trigonal Ti2HfTe6 (P-31m); r2SCAN+D3(BJ); a: 6.669 Å; unit-cell parameter c: 6.608 Å; ρ_calc: 6.783 g/cm3; mean NN distance: 2.788 Å
trigonal Rh2Cu (P-3m1); rev-vdW-DF2; density of states N(E) averaged over approximately E_F ± 0.2 eV: 1.179 states/eV per atom; mean Fermi speed: 3.833 10⁵ m/s
tetragonal CuFr5O2Te (P4/mmm), -3% biaxial strain in the (110) plane; r2SCAN+D3(BJ)-ATM; E_strained − E_unstrained: 7.669 meV atom⁻¹; mean biaxial stress (tension positive): -1.085 GPa
rhombohedral RhAuO2 (R-3m); optB88-vdW; bulk elastic modulus: 176 GPa
tetragonal ZrTaTi2N4 (I4/mmm); MACE-MPA-0 (machine-learned potential); mean atomic volume: 11 Å^3/atom
rhombohedral In4Se3S (R3m), -1% biaxial strain in the (0001) plane; rVV10; E_strained − E_unstrained: 1.362 meV atom⁻¹; mean biaxial stress (tension positive): -0.747 GPa
trigonal Cu2ScCaSi2 (P-3m1), on the lattice of CaScCu2Ge2; r2SCAN-L; density of states N(E) averaged over approximately E_F ± 0.2 eV: 0.404 states/eV per atom
hexagonal AgPdSc (P6_3/mmc); OFR2; density of states N(E) averaged over approximately E_F ± 0.2 eV: 0.642 states/eV per atom
orthorhombic Ga2SrSe2Te2 (Cccm); DFT-HSE06; theoretical E_g (direct): 1.921 eV; hole effective mass m_h* harmonically averaged over directions: 0.589 mₑ; Hill shear modulus: 15.67 GPa; E_VRH: 39.52 GPa; Poisson's ratio (Voigt–Reuss–Hill average): 0.261; longitudinal wave velocity of the polycrystalline aggregate: 3.131 km s⁻¹
trigonal HgMn3Se2Te2 (P3m1); DFT-PBEsol (remark: not the ground state); formation energy from the elements: 0.0 eV/atom
Ga2Al2TeS3Se2 (P1); GW (G0W0@r2SCAN); theoretical band gap: 3.3 eV
HfPd2Si (P63/mmc); DFT-r2SCAN; formation energy from the elements: -0.8 eV/atom